| formula | space group | case | functional | remark | result |
|---|---|---|---|---|---|
| NbW2MoS8 | Pmm2 | - | GFN1-xTB (tight binding) | - | density of states N(E) averaged over approximately E_F ± 0.4 eV 0.392 states/eV per atom |
| Zr4SiC2 | Cmcm | - | AM05 | - | density of states N(E) averaged over approximately E_F ± 0.4 eV 0.504 states/eV per atom |
| PdNi6 | R-3m | (11-20) surface, 6.3 Å film | r2SCAN meta-GGA | - | workfunction 4.45 eV |
| KHSeO3(110) surface | P-1 | 10.0 Å film | HISS | - | calculated band gap E_g 6.34 eV |
| SrAuAs | P-6m2 | (11-20) surface, 4.4 Å film | GGA-PBEsol | - | electron affinity 3.06 eV |
| 1T-VS2 | P-3m1 | Ga_V center, 1 in 9 | r2SCAN+D3(BJ) | - | density of states N(E) averaged over approximately E_F ± 0.4 eV 0.482 states/eV per atom; degree of spin polarisation around E_F 71.59 %; net magnetic moment of the simulation cell (spin only) 7.099 μ_B; maximum spin magnetic moment on a single atom 1.131 μ_B |
| ZrTi3Ge2(100) surface | I4mm | 3.7 Å film | HSEsol | - | density of states N(E) averaged over approximately E_F ± 0.2 eV 0.699 states/eV per atom |
| Ca2Al2O5 | Ima2 | Ga_Al center (6-fold site), 1 in 8 | DFT-LDA | doubtful: it includes the strain energy of another functional's geometry | ΔE_sub 3.26 eV |